r²SCAN ΔSCF on r²SCAN+rVV10 geometries predicts that a C atom (bonded to H, C and 2 Co, and to Ir of the surface) of intact adsorbed dicobalt hexacarbonyl tert-butylacetylene on Ir(111), with a quarter layer of O in fcc hollows (2×2) (coverage 0.98 per nm²) (remark: not checked against measurements; at best metastable, as a reacted form is lower) has a core-level C 1s binding-energy shift (relative to C bonded to H, C and 2 Co in gaseous CCTBA, after adding the adsorbate-free surface's work function) of -0.18 eV. ωB97M-V/C-PCM//B3LYP-D4 predicts that HF-induced splitting of ZrF3-OZr(OH)3 (ZrO2 model cluster) at its Zr–O bond under aqueous conditions (3 added explicit waters, c(etchant) = 1 mol/L, via initial addition of the new group to the metal) (remark: this method missed its lab check; the change with temperature is unreliable; the metal has fewer neighbors than in many solids, so may react far more easily than its film; the metal may hold too few waters; ωB97M-V's barriers on metals are below measured ones; forms with a further bridge, which can be much lower, were left out) has a log10 of the pseudo-first-order Eyring rate constant per bond in s⁻¹ at 80 °C and 1 mol/L etchant of -0.3.